We ran DFT (r2SCAN) on BaPt3P4 (P6/mmm) and found that its computed E_gap is 0.00 eV.
When SrOs2Ge2 (I4/mmm) is calculated with DFT (r2SCAN), the cell volume per atom is 19.1 Å^3/atom.
When HgTiO2 (Pmmn) is calculated with r2SCAN+rVV10, the mass per unit volume is 7.31 g/cm³ and the E_coh per atom is 5.28 eV/atom.
We ran hybrid DFT (HSE06) on CaLaO2I (Cmcm) and found that its total magnetic moment per atom is 0.00 μ_B/atom.
When NaAg2BiO4 (P2/c) is calculated with HSE06 with spin-orbit coupling, the computed E_gap is 0.94 eV.
We ran DFT (r2SCAN) on TaSiP (P4/nmm) and found that its computed E_gap is 0.00 eV.
We ran DFT (r2SCAN) on Ti3Nb2Mo (P3m1) and found that its formation enthalpy is -0.01 eV/atom.
We ran DFT (r2SCAN) on TiNbSbO6 (P21/c) and found that its mass per unit volume is 5.45 g/cm³, its decomposition energy ΔEd (compound minus competing phases) is 73 meV/atom and its E_coh per atom is 5.98 eV/atom.